According to r2SCAN, an O atom (bonded to 2 In and 2 Ga; 2.49 Å from the defect) at an O vacancy holding one H (charge +1; as H on metal; the missing O was bonded to 1 In, 1 Ga and 1 Zn; nearest metals Ga at 1.8 Å, In at 2.1 Å, Zn at 2.3 Å, Ga at 3.1 Å and In at 3.7 Å) in In-Ga-Zn oxide (amorphous, 3:2:1 metal atomic ratio) (remark: not checked against measurements; a learned potential made the glass; without the cell's charged background, about 0.2 eV higher per unit of positive charge; with the core hole its sign may differ) has an initial-state ΔBE(O 1s) vs. the O mean in the defect-free film of 0.45 eV and an initial-state O 1s core-level shift (CLS) from the same atom's binding energy in the pristine structure of 0.48 eV.

According to G₀W₀@r²SCAN + r²SCAN relaxation energies, the point defect Sc_C in Si₂CN₄ in Aea2 (remark: less sure for a partly filled d or f shell; the host's gap may be too narrow; not converged with the cell's size; not checked against measurements) has an ε(0/−) − E_v of 3.34 eV.